Calculated properties

Q: What does DD-PBE0 on HSE06 geometries give for a vacancy on the Al sublattice adjacent to Hf substituting for Al in AlN (charge -1, spin 1/2, about C1 symmetry, nucleus: Al with 4 N at 1.87 to 1.90 Å, 1.87 Å from the atom with the most spin) (remark: the sign means little, as η is near 1)?
A: The quadrupole coupling eQVzz/h of ²⁷Al is 3.85 MHz.

Task: estimate the PBEsol on HSE06 geometries result for Cl substituting for O adjacent to C substituting for O in alpha-Al₂O₃ [R3̄c] (charge 0, spin 1/2, about C1 symmetry, nucleus: Al with 5 O at 1.89 to 2.06 Å and 1 C at 1.91 Å, 1.91 Å from the atom with the most spin).
Answer: quadrupole coupling eQVzz/h of ²⁷Al -13.3 MHz and net spin on the atom (in its Voronoi cell) 0.016 electrons